First-principles data

Task: estimate the GFN1-xTB (tight binding) result for C$_{5}$Ge$_{3}$ (Cm) (remark: doubtful: the cell and its end members may not have kept one structure).
Answer: mixing energy relative to Ge and C in the P63/mmc structure 1233 meV per atom